oxygen-vacancy–hydrogen complex near the interface of an amorphous HfO$_2$ film on amorphous Al$_2$O$_3$, 0.9 Å into the a-Al$_2$O$_3$ from interface 1
functional: HSE06
remark: one site in one model
integrated spin density in charge state +1: 0.00 Bohr magnetons
closest-neighbor bond length of the H atom, to Al, charge state +1: 1.689 Å
IAO partial charge on H (charge state +1): -0.29 e

O vacancy with 2 N in place of 2 O beside it near the interface of Al2O3 on GaN(0001), depth 0.8 Å in a-Al$_2$O$_3$ from interface 1 with the Ga face (0001) of GaN
functional: HSE06
remark: one site in one model; involves a charge at which two N have bonded as N2 or its anion; the defect moves or rebonds away from this site
integrated spin density in charge state +3: 1 Bohr magnetons
largest local magnetic moment by Hirshfeld analysis, on N, charge state +3: 0.41 Bohr magnetons

C vacancy near the SiO$_2$/4H-SiC(1$\bar{1}$00) interface, site coordinated to 4 Si in the 4H-SiC layer, at a distance of 3.7 Å from interface 1
functional: HSE06
remark: one site in one model
integrated spin density in charge state +1: 1 Bohr magnetons
shortest Si···Si separation across the vacancy, charge state +1: 3.04 Å
largest local magnetic moment by Hirshfeld analysis, on Si, charge state +1: 0.39 Bohr magnetons

one P atom on free-standing monolayer h-BN with a six-atom hole (one ring) whose 6 rim atoms each carry one H, where it lands
functional: RPBE-D3(0) on r2SCAN+rVV10 geometries
total spin magnetic moment: 1 Bohr magnetons

O vacancy with extra NH, near the a-HfO$_2$/a-In$_2$O$_3$ interface, 2.0 Å into the a-HfO$_2$ from interface 1
functional: HSE06
remark: one site in one model; the passivant doesn't stay bonded at the defect; the defect moves or rebonds away from this site
integrated spin density in charge state +6: 0.00 Bohr magnetons

V_O near the a-Al$_2$O$_3$/β-Ga$_2$O$_3$($\bar{2}$01) interface, within a-Al$_2$O$_3$, 3.7 Å beyond interface 1, first shell of 3 Al
functional: HSE06
remark: one site in one model
integrated spin density in charge state 0: 0.00 Bohr magnetons
shortest Al···Al separation across the vacancy, charge state 0: 3.02 Å

O vacancy near the interface of a SiO$_2$ layer on the polar faces of Al$_{0.25}$Ga$_{0.75}$N, 4.7 Å into amorphous SiO$_2$ from interface 2 (N face, (000$\bar{1}$), of Al$_{0.25}$Ga$_{0.75}$N), site bonded to 2 Si
functional: HSE06
remark: one site in one model
integrated spin density in charge state 0: 0.00 Bohr magnetons
shortest Si···Si separation across the vacancy, charge state 0: 2.42 Å

2% biaxially tensile-strained free-standing ML 2H-WS$_2$ containing one F_S defect
functional: HSE06
remark: such sites, shapes and spins missed their lab check
M$_{tot}$ (spin only, q = +1): 0.0 Bohr magnetons
nearest-neighbor distance of the F atom (to W) in the +1 charge state: 2.23 Å
Bader charge of the F atom in charge state +1: -0.74 e
M$_{tot}$ (spin only, q = 0): 1 Bohr magnetons
nearest-neighbor distance of the F atom (to W) in the 0 charge state: 2.14 Å
Bader charge of the F atom in charge state 0: -0.75 e

S_O near the amorphous HfO$_2$/WS$_2$ monolayer heterointerface, within a-HfO$_2$, 0.7 Å beyond interface 1, first shell of 2 Hf
functional: HSE06+D3(BJ)
remark: one site in one model
integrated spin density in charge state +2: 0.00 Bohr magnetons
closest-neighbor bond length of the S atom, to O, charge state +2: 1.808 Å
IAO partial charge on S (charge state +2): -0.04 e

oxygen-vacancy–hydrogen complex near the interface of an amorphous Al$_2$O$_3$ film on amorphous SiO$_2$, 1.2 Å into the a-Al$_2$O$_3$ from interface 2
functional: HSE06
remark: one site in one model; the passivant doesn't stay bonded at the defect
integrated spin density in charge state +2: 1 Bohr magnetons
closest-neighbor bond length of the H atom, to O, charge state +2: 0.970 Å
IAO partial charge on H (charge state +2): 0.41 e
largest local magnetic moment by Hirshfeld analysis, on Si, charge state +2: 0.69 Bohr magnetons

a Ga dangling bond (backed by three N) with added NH2 near the interface of SiO2 on the polar faces of GaN, 0.7 Å into the GaN from interface 1, the Ga face, (0001), of GaN against SiO2
functional: HSE06
remark: one site in one model; its depth differs with its charge
integrated spin density in charge state +1: 1 Bohr magnetons
largest local magnetic moment by Hirshfeld analysis, on N, charge state +1: 0.73 Bohr magnetons

Ga on Al's site near the interface of amorphous Al2O3 on amorphous InGaZn4O7, 5.1 Å into the amorphous Al2O3 from interface 2, at a site bonded to 5 O
functional: HSE06
remark: one site in one model
integrated spin density in charge state 0: 0.00 Bohr magnetons
closest-neighbor bond length of the Ga atom, to O, charge state 0: 1.870 Å
IAO partial charge on Ga (charge state 0): 1.15 e

near-interface V_Ga, fully strained (pseudomorphic) Al$_{0.5}$Ga$_{0.5}$N on GaN(0001), in GaN, 3.6 Å from interface 1 (GaN (0001), Ga face, against Al$_{0.5}$Ga$_{0.5}$N), 4 N neighbours
functional: HSE06
remark: one site in one model
integrated spin density in charge state -2: 1 Bohr magnetons
shortest N···N separation across the vacancy, charge state -2: 3.46 Å
largest local magnetic moment by Hirshfeld analysis, on N, charge state -2: 0.74 Bohr magnetons

interstitial H near the interface of nitrided SiO2 on Si0.75Ge0.25(110) strained to Si, 9.5 Å deep in Si$_{0.75}$Ge$_{0.25}$ from interface 1, bonded to 2 Si in the +1 charge state and to 1 Si in the -1 state
functional: HSE06
remark: one site in one model
integrated spin density in charge state 0: 1 Bohr magnetons
closest-neighbor bond length of the H atom, to Si, charge state 0: 1.610 Å
IAO partial charge on H (charge state 0): -0.10 e
largest local magnetic moment by Hirshfeld analysis, on Si, charge state 0: 0.24 Bohr magnetons

N on O's site near the interface of SiO2 on Si(001), within a-SiO$_2$, 1.3 Å beyond interface 2, first shell of 2 Si
functional: HSE06
remark: one site in one model
integrated spin density in charge state -1: 0.00 Bohr magnetons
closest-neighbor bond length of the N atom, to Si, charge state -1: 1.622 Å
IAO partial charge on N (charge state -1): -1.19 e

H interstitial near the interfaces of ZrO$_2$ on SiO$_2$ on Si(001), d = 2.1 Å into a-SiO$_2$ from the first SiO$_2$/ZrO$_2$ interface (interface 2), 1×O in the +1 state, 1×Zr in the -1 state
functional: HSE06
remark: one site in one model
integrated spin density in charge state 0: 1 Bohr magnetons
IAO partial charge on H (charge state 0): 0.01 e
largest local magnetic moment by Hirshfeld analysis, on H, charge state 0: 0.78 Bohr magnetons

O interstitial near the amorphous La$_2$O$_3$/amorphous SiO$_2$ interface, a-La$_2$O$_3$ side, 3.2 Å from interface 1, nearest neighbors 4 La and 1 O (q = +2), 4 La (q = -2)
functional: HSE06
remark: one site in one model; the defect moves or rebonds away from this site; its depth differs with its charge
integrated spin density in charge state -2: 0.00 Bohr magnetons
closest-neighbor bond length of the O atom, to La, charge state -2: 2.253 Å
IAO partial charge on O (charge state -2): -0.71 e

one C atom on free-standing graphene with a Stone-Wales defect, activated complex for permeation
functional: r2SCAN+rVV10
remark: bonds of the sheet break open; changing places with one of the sheet's atoms may be far easier
total spin magnetic moment: 0.00 Bohr magnetons

V_Se with an added H in the near-interface region of amorphous Al$_2$O$_3$ on a WSe$_2$ monolayer, d = 1.6 Å from interface 1 into ML WSe$_2$
functional: HSE06+D3(BJ)
remark: one site in one model
integrated spin density in charge state -1: 0.00 Bohr magnetons
closest-neighbor bond length of the H atom, to W, charge state -1: 1.784 Å
IAO partial charge on H (charge state -1): -0.18 e

Ga_Hf near the a-HfO$_2$/a-InGaZn$_4$O$_7$ interface, within a-HfO$_2$, 6.0 Å beyond interface 2, first shell of 6 O
functional: HSE06
remark: one site in one model
integrated spin density in charge state +1: 0.00 Bohr magnetons
closest-neighbor bond length of the Ga atom, to O, charge state +1: 1.837 Å
IAO partial charge on Ga (charge state +1): 1.03 e

As dangling bond backed by one each of Al, Ga and In, with an Br atom added, near the interface of Al$_2$O$_3$ on As-terminated In$_{0.5}$Ga$_{0.5}$As(001), site in In$_{0.5}$Ga$_{0.5}$As, distance to interface 2 = 0.8 Å, lower (001) face with As termination, next to Al$_2$O$_3$
functional: HSE06
remark: one site in one model; the passivant doesn't stay bonded at the defect; the defect moves or rebonds away from this site
integrated spin density in charge state -2: 0.00 Bohr magnetons
closest-neighbor bond length of the Br atom, to Al, charge state -2: 2.501 Å
IAO partial charge on Br (charge state -2): -0.13 e

an O vacancy with added H near the interface of amorphous SiO2 on amorphous InGaZnO4, 0.1 Å into the amorphous SiO2 from interface 2
functional: HSE06
remark: one site in one model; the passivant doesn't stay bonded at the defect; its depth differs with its charge
integrated spin density in charge state +3: 0.00 Bohr magnetons
closest-neighbor bond length of the H atom, to O, charge state +3: 0.978 Å
IAO partial charge on H (charge state +3): 0.38 e

an O vacancy with added H near the interface of orthorhombic Hf0.5Zr0.5O2(100) on amorphous SiO2, 1.8 Å into the orthorhombic Hf0.5Zr0.5O2 from interface 1
functional: HSE06
remark: one site in one model
integrated spin density in charge state +1: 0.00 Bohr magnetons
closest-neighbor bond length of the H atom, to Hf, charge state +1: 2.073 Å
IAO partial charge on H (charge state +1): -0.36 e

nitrogen-vacancy–oxygen complex near the interface of Si$_3$N$_4$-capped polar GaN, 3.9 Å from the Si$_3$N$_4$/Ga-face GaN(0001) interface (interface 1), on the GaN side
functional: HSE06
remark: one site in one model
integrated spin density in charge state +1: 0.00 Bohr magnetons
closest-neighbor bond length of the O atom, to Ga, charge state +1: 2.016 Å
IAO partial charge on O (charge state +1): -0.70 e